Compound	Space group	System	Functional	Result
Br3 K5 O2	P4/mbm	-	HSE06	calculated bandgap 3.28 eV
Cd1 Ge1 S1	Imm2	-	G0W0 from r²SCAN (with r²SCAN's spin-orbit coupling added)	calculated Eg^dir (G0W0+SOC) 0.81 eV; calculated Eg,dir − Eg (G0W0+SOC) 0.00 eV
K2 Ni1 P2	Cmcm	-	r²SCAN	calculated bandgap 0.72 eV
In1 Na1 Te2	Ibam	-	r²SCAN+rVV10	density 5.27 g/cc; E_coh 2.93 eV/atom
B1 O4 V1	I-4	-	r²SCAN+U	shear modulus of elasticity 25 GPa; tensile modulus 54 GPa
ZnGaO(PO4)	Pnnm	-	HSE06	calculated bandgap 4.37 eV
Pb1 Se4 Sn3	Pm	-	HSE06	calculated minimum direct band gap 1.33 eV
Al1 Sb1 Te1 Zn1	R3m	-	HSE06	net magnetic moment μ 0.00 μB/atom
Sn2SbAs	R-3m	spin-orbit: if heavy	Ziman's formula (on r²SCAN's electron-phonon coupling, with PBEsol's spin-orbit correction)	d ln ρe-ph/dT at room temperature (r2SCAN, SOC-corrected where applicable) 0.346 % per K
Os3PtCu	P-3m1	-	Meep, on r²SCAN	wire-grid polarizer extinction ratio at 365 nm 40.1 dB; TM transmittance of the wire-grid polarizer at 365 nm 67 %
CaSnO3	Cmcm	-	r²SCAN	proportion of the positive part of the thermal expansion coefficient α at room temperature cancelled by phonons with Grüneisen parameter γ < 0, from the r2SCAN functional 0.00 %; αV/3 at room temperature (r2SCAN, full QHA) 9.4 10⁻⁶/K
Ga4 Sb4 Te1 Zn1	P1	-	HSE06	calculated minimum direct band gap 1.03 eV
wurtzite BeTe	P63mc	-	r²SCAN	average volume per atom 22.6 A^3/atom
Cu7 Pd2 Te12	P-31m	-	r²SCAN+rVV10	density 7.83 g/cc; ΔE vs. competing phases 69 meV/atom; E_coh 3.31 eV/atom; DOS at the Fermi level 0.56 per eV per atom
Hf4 Ir4 Pt3 Sb7 Sc3	R3m	-	r²SCAN with the gap of HSE06, with independent particles	film extinction coefficient at 365 nm 2.51; optical constant n of the film at a wavelength of 365 nm 4.06
C3 Ti2 W1	P-3m1	-	r²SCAN	net magnetic moment μ 0.00 μB/atom